an interstitial N2 molecule in amorphous In-Ga-Zn oxide (In:Ga:Zn = 4:1:1), at a site beside a void where it rests at charge 0 as an N2 molecule, with N bonded to no metal, and N bonded to no metal, Fermi level at the conduction band minimum, against N2 gas
functional: DFT (r2SCAN)
remark: a learned potential made the glass; not checked against measurements; without dispersion; one site in one model
formation energy (charge 0): 1.08 eV

bilayer of H-WSTe (S-W-Te from the bottom) on WSe2 in AbA AcA stacking, site order bottom to top, uppercase = anion, coherently strained layers
functional: rev-vdW-DF2
remark: not checked against measurements; sensitive to the choice of valence shells
energy relative to AbA BaB stacking: 74.60 meV per unit cell
interlayer spacing between the facing atomic planes: 3.660 Å

a-InGaZnO (In:Ga:Zn = 3:2:1), O atom (bonded to 3 In and 1 Ga; 3.86 Å from the defect) at an O vacancy (charge +2; the missing O was bonded to 4 In; nearest metals In at 2.4 Å, In at 2.6 Å, In at 2.6 Å, In at 2.7 Å and Ga at 3.8 Å)
functional: HSE06 on r²SCAN geometries
remark: such values missed their lab check; a learned potential made the glass
quadrupole coupling C_Q of ¹⁷O: -2.84 MHz

an extra In atom in amorphous Al2O3, mean over cells' lowest sites
functional: PBEsol on r²SCAN geometries
remark: not checked against measurements; a learned potential made the glass
transition level above valence band (+3/+1): 1.37 eV
transition level above valence band (+1/0): 3.31 eV

reaction N2* → 2 N* on Si-terminated MnP-type RhSi(011) (axes b < a < c)
functional: harmonic transition-state theory on optB88-vdW//rev-vdW-DF2
remark: the same calculation in rev-vdW-DF2 missed its lab check on barriers; a much lower path may exist
log10 of the forward rate constant in s⁻¹ (200 °C): -22.4
log10 of the forward rate constant in s⁻¹ (300 °C): -16.9
log10 of the forward rate constant in s⁻¹ (400 °C): -13.0
log10 of the backward rate constant in s⁻¹ (300 °C, per site at unit coverages): -0.8
log10 of the reaction probability per collision from the gas (300 °C): -28.8

wurtzite AlN alloyed with Ca and Hf at 16.7% and 16.7% of the cation sites, respectively, (0001) film, equibiaxial strain 0%, one SQS realization (Al32Ca8Hf8N48), single polarization domain
functional: DFT (LDA)
remark: the same calculation in r2SCAN+rVV10 missed its lab check
piezoelectric constant d33,f of a clamped film (along its normal): 9.42 pm/V

the gas-phase protolysis AlF3 + CH3OH → Al(CH3O)F2 + HF
functional: ωB97X-D3(BJ)
Al-F distance (reacting bond in the first reactant): 1.64 Å
Al-F Mayer bond order (reacting bond in the first reactant): 1.15
Hirshfeld charge on the Al in the first reactant: 0.86 e
H-O distance (reacting bond in the second reactant): 0.96 Å
H-O Mayer bond order (reacting bond in the second reactant): 0.98

gaseous CH3Si(CH3)2SiH2Cl
functional: ωB97X-D3(BJ)
dipole moment: 2.48 D